Simulation summary

Formula, Symmetry, Case, Method, Result
YRuCu, Imma, (001)-plane biaxial strain: +2%, r²SCAN, longest Ru bond length in the first coordination shell 2.646 angstrom; strain perpendicular to the (001) plane -2.442 %
RuGa2, Fddd, -, r²SCAN, longest Ru bond length in the first coordination shell 2.740 angstrom